Simulation summary

Q: What does scalar-relativistic r2SCAN give for an isolated pair of neutral Lu atoms (lowest electronic state found)?
A: The energy of the next electron configuration found above the lowest (0.45 Å apart) is 0.59 eV, the energy of the next electron configuration found above the lowest (0.7 Å apart) is 0.84 eV, the energy of the next electron configuration found above the lowest (0.8 Å apart) is 0.35 eV, the energy of the next electron configuration found above the lowest (0.9 Å apart) is 0.32 eV, the energy of the next electron configuration found above the lowest (1.1 Å apart) is 0.62 eV and the energy of the next electron configuration found above the lowest (1.2 Å apart) is 0.01 eV.